DFT results

* rhombohedral Na1 Sc1 Te2 (R3̄m, rhombohedral): TASK direction-averaged hole mass mh (harmonic mean) 0.325 mₑ
* monoclinic Pb2 S4 Si1 (P2₁/m, monoclinic): optB88-vdW (remark: doubtful) direction-averaged hole mass mh (harmonic mean) 0.586 mₑ